Simulation summary

r²SCAN run on interstitial In in amorphous SiOCN containing 11% H, in charge state +1, EF = (E_VBM + E_CBM)/2, averaged over the most favourable site per cell (remark: not checked against measurements; the glass is a bond-switching model) finished: solution energy (against bulk In) = 0.85 eV, solution energy (against a free In atom) = -1.55 eV
RPBE//r2SCAN+rVV10 run on otherwise H-covered Ge(001)-2×1, with one As atom as the first atom's partner in its dimer, reaction Cl* + H* → HCl(g) (recombinative desorption) at neighbouring atoms of two dimers in one row (Ge-Cl and Ge-H), no H on As, 2.56 nm² cell (remark: not checked against measurements) finished: reaction energy (to the separated products) = 1.57 eV
PBE0-D3(BJ) on r2SCAN+rVV10 geometries run on a-Si:H with C_H = 10 at.% (simulation cell: H12Si108), reaction Si-Si + H2O → Si-OH + H-Si of one molecule with one Si-Si bond, attack on Si bonded to 4 Si at one representative 2.37 Å bond, displacing Si bonded to 4 Si at 90°, 96° and 116° to the breaking bond (remark: not checked against measurements; a learned potential made the glass; some cells of the glass have a lower form) finished: energy of the molecule beside the bond before it reacts (relative to the free gas and the empty glass) = 1.31 eV
DLPNO-CCSD(T)/CBS//B3LYP-D4 plus ωB97M-V/SMD solvation with no outer waters and a literature proton hydration energy run on the aqueous equilibrium [As(OH)2(H2O)]⁺ ⇌ [As(OH)3] + H⁺ (remark: the same calculation in ωB97M-V/SMD missed its lab check; the method's mean absolute error on like measurements is 4.4 log units) finished: pKa at 25 °C = -9.0
r²SCAN run on monoclinic HfO2 (space group P21/c), interstitial H next to interstitial H, charge 0, C1 symmetry, atom: the other of the defect's two H, with 1 H and 2 Hf as neighbours finished: on-site force constant (stiffest axis, with all other atoms held) = 34.8 eV/Å², on-site force constant (middle axis, with all other atoms held) = 5.59 eV/Å², on-site force constant (softest axis, with all other atoms held) = 1.54 eV/Å², harmonic zero-point energy with H less that with D = 77 meV
optB88-vdW//r2SCAN+rVV10 run on bare Mo(110) slab, inhibitor layer of 1-octanethiol (bound by OctSH → C8H17S* + ½ H2), surface cell area 1.54 nm² (remark: r2SCAN+rVV10 missed its lab check on layers' densities and losses) finished: saturation coverage (until sites run out or further molecules gain over 2.0 eV less than the first) = 5.9 molecules per nm²
r2SCAN+rVV10 run on ClF3 adsorbed on TiN(111) terminated by a complete O layer on the sites of the next N layer, associative (non-dissociative) adsorption at 1.08 nm⁻² (remark: not checked against measurements; an idealized termination; at best metastable, as a reacted form is lower in r2SCAN+rVV10) finished: adsorption energy (negative if bound) = -0.37 eV
r²SCAN run on amorphous In-Ga-Zn oxide (In:Ga:Zn = 5:1:3), In atom (bonded to 5 O; 3.76 Å from the defect) at interstitial H (charge -1; as H on metal; nearest metals In at 1.8 Å, In at 2.3 Å, In at 2.4 Å, Zn at 2.7 Å and In at 3.4 Å) (remark: not checked against measurements; a learned potential made the glass; usually not the lowest form at this charge; includes a lasting rearrangement of the glass; without the cell's charged background, about 0.2 eV higher per unit of positive charge; with the core hole its sign may differ) finished: initial-state In 1s binding-energy shift (relative to its element's mean in the defect-free film) = -0.23 eV, initial-state In 1s binding-energy shift (relative to the same atom without the defect) = -0.15 eV